tetragonal tantalum germanide Ta₂Ge (space group I4/mmm) by SOGGA -> density of states N(E) averaged over approximately EF ± 0.2 eV 0.484 states/eV per atom, Fermi-surface average of vF 5.427 10⁵ m/s